| compound | theory | remark | result |
|---|---|---|---|
| Hf-Si-O-N glass (cation ratio Hf:Si = 85:15, N/(N+O) = 0.42) | r²SCAN+rVV10 | a learned potential made the glass | mass density ρ_m 8.96 g/cm3 |
| germanium zirconium hafnium oxide glass (Zr/(Ge+Zr+Hf) = 0.4, Hf/(Ge+Zr+Hf) = 0.2) | r²SCAN+rVV10 | a learned potential made the glass | average Born dynamical charge of germanium 3.70 e; average Born dynamical charge of hafnium 4.94 e; average Born dynamical charge of oxygen -2.24 e; average Born dynamical charge of zirconium 5.03 e |
| HfLuOx glass (Hf:Lu = 50:50) | r²SCAN+rVV10 | a learned potential made the glass | mass density ρ_m 9.20 g/cm3 |
| amorphous Si oxynitride with 17% N | r²SCAN+rVV10 | a learned potential made the glass; the cells have voids | specific heat capacity in the harmonic approximation at 100 K 0.236 J/g·K; specific heat capacity in the harmonic approximation at 150 K 0.387 J/g·K; specific heat capacity in the harmonic approximation at 200 K 0.517 J/g·K; specific heat capacity in the harmonic approximation at 250 K 0.629 J/g·K; specific heat capacity in the harmonic approximation at 300 K 0.723 J/g·K; specific heat capacity in the harmonic approximation at 400 K 0.868 J/g·K |
| Ge–P–Te–Se glass (42 at.% Ge, 8 at.% P, 19 at.% Te and 31 at.% Se) | r2SCAN | a learned potential made the glass | low-frequency dielectric constant 21.290 |
| glassy Zr–Cu (65 at.% Zr and 35 at.% Cu) | r2SCAN | a learned potential made the glass | specific heat capacity in the harmonic approximation at 500 K 0.301 J/g·K; specific heat capacity in the harmonic approximation at 600 K 0.302 J/g·K |
| TiNbHfOx glass (Ti:Nb:Hf = 69:19:12) | r²SCAN+rVV10 | a learned potential made the glass; this method failed its lab check; its conductivities tend to be low | κ_AF(600 K) 1.24 W/m·K |
| glassy Fe–Co–Hf–B (63 at.% Fe, 13 at.% Co, 10 at.% Hf and 14 at.% B) | r2SCAN | a learned potential made the glass | mass density ρ_m 8.76 g/cm3 |